DFT results

Task: estimate the r2SCAN+rVV10 result for a top Hf atom (originally bonded to 6 F) carrying 2 Cl (the surface has 2 F fewer) on a-HfF$_{4}$ (1.39 nm² cell) (remark: one site of one small amorphous model).
Answer: Bader charge of the Hf atom 2.71 e, total Bader charge of the ligands -1.18 e, outward displacement of the Hf atom 0.02 Å, length of the Hf atom's shortest bond to the surface 2.05 Å and number of the Hf atom's remaining bonds to the surface 4

Q: What does harmonic transition-state theory on RPBE//rev-vdW-DF2 give for the reaction MoCpN(CO)* → MoN(CO)* + (Cp)* on Mo(110) (remark: only an estimate, as no saddle converged)?
A: The log10 of the forward rate constant in s⁻¹ (200 °C) is -8.4, the log10 of the forward rate constant in s⁻¹ (300 °C) is -4.8, the log10 of the forward rate constant in s⁻¹ (400 °C) is -2.2 and the log10 of the backward rate constant in s⁻¹ (300 °C, per site at unit coverages) is 0.6.